Simulation summary

1. dimolybdenum carbide in Pnnm, No. 58: r2SCAN minimum unscreened plasma energy over polarizations 5.32 eV, lowest plasmon frequency 23.37 eV